DFT results

| Compound | Symmetry | Case | observed | Functional | Remark | Result |
|---|---|---|---|---|---|---|
| MgB$_2$C$_2$ | Pnnm | C$_{\mathrm{i}}^{0}$, 60-atom cell | - | HSE12s | - | theoretical largest spacing between adjacent energy levels near the Fermi level 0.776 eV; theoretical energy gap between occupied and unoccupied states 0.563 eV; net μ$_{spin}$ per cell 2 Bohr magnetons; max. atomic spin moment m$_s$ 0.303 Bohr magnetons |
| Li2O | Fm-3m | H substituting for O, 1 in 16 | undoped Li2O (Fm-3m): band gap 8.0 eV (single crystal) | HSE | - | theoretical largest spacing between adjacent energy levels near the Fermi level 6.277 eV; theoretical energy gap between occupied and unoccupied states 0.000 eV; net μ$_{spin}$ per cell 1 Bohr magnetons; max. atomic spin moment m$_s$ 0.011 Bohr magnetons |
| ordered Ge$_{0.5}$Si$_{0.5}$C | R3m | V$_{\mathrm{Ge}}^{0}$, 28-atom cell | - | LDA | doubtful: the moment doesn't fit the electron count, so bands are partly filled on this k-mesh | theoretical largest spacing between adjacent energy levels near the Fermi level 0.216 eV; theoretical energy gap between occupied and unoccupied states 0.000 eV |
| Sc2H2ClBr3 | P3m1 | Se substituting for Br (site 3 of 3), 1 in 12 | - | r2SCAN+D3(BJ) | doubtful: the moment doesn't fit the electron count, so bands are partly filled on this k-mesh | theoretical largest spacing between adjacent energy levels near the Fermi level 2.646 eV; theoretical energy gap between occupied and unoccupied states 0.000 eV |